Calculated properties

| crystal | space group | system | method | remark | axial component of the ⁴⁷Ti hyperfine tensor, (A∥ − a$_{iso}$)/2 [MHz] |
|---|---|---|---|---|---|
| rutile TiO$_2$ | - | Ta-on-Ti substitution, charge 0, spin 1/2, about C2v symmetry, nucleus: Ti with 6 O at 1.93 to 2.00 Å, 3.56 Å from the atom with the most spin, mean of 2 alike | DD-PBE0 on HSE06 geometries | hardly checked against measurements for such a metal; the defect's images may have set the spin's place; the orbital term is left out, and may be large | -0.43 |
| HfSiO$_4$ | I4$_1$/amd | defect pair of a Ti-on-Hf substitution and a vacant O site, charge -2, spin 1, about Cs symmetry, nucleus: Ti with 6 O at 2.21 to 2.55 Å, part of the defect and with the most spin | DD-PBE0 on HSE06 geometries | transition-metal guests' couplings missed their lab check; the orbital term is left out, and may be large | -5.96 |